First-principles data

1. hydroxylated hexagonal La2O3(0001), with 10.0 OH per nm², Br atom (bonded to 2 La of the surface; accepting 2 H bonds from O) of reacted HBr (split into Br (on La) and H (on O)), coverage 0.83 per nm²: r2SCAN ΔSCF on r2SCAN+rVV10 geometries (remark: not checked against measurements; one of several forms of this termination; the surface is metastable, as it has a lower form; other products may be lower) initial-state part of the Br 3d5/2 shift (relative to Br bonded to H in gaseous HBr) -2.93 eV